Simulation summary

Within r2SCAN meta-GGA, the (116) face of ScIr₂Si₂ in I4/mmm, tetragonal is found to have an E_surf of 1.85 J m⁻². A neutral vacant nitrogen site (VN) in CrZr₃₀TiO₁₅N₃₃ in P1, triclinic (N-rich limit) was studied in r2SCAN meta-GGA, where its ΔEf equals 0.36 eV.